DFT results

MgScNi (space group P-62m) by MACE-MPA-0 (machine-learned potential) (remark: without LO-TO splitting) -> highest zone-center phonon 292 cm⁻¹
Mn₂AuS₄ (space group No. 227) by HSE06 -> largest spin moment on one atom 3.737 μB
GeScBiTe₄ (space group No. 119) by LDA (remark: doubtful: the cell and its end members may not have kept one structure) -> energy of mixing from GeSc2Te4 and GeBi2Te4 in the I-4m2 structure 28.95 meV/atom
SrLaAgSeTe₂ (space group No. 63), arsenic at the selenium position (AsSe), 1 in 6 by HSE06 (remark: doubtful) -> net spin moment of the cell 0.002 μB, largest spin moment on one atom 0.002 μB